First-principles data

1. SiO2 [P6222]: PET-OMAD-S (machine-learned potential) total-energy difference E − E_C2/c 7.37 meV per atom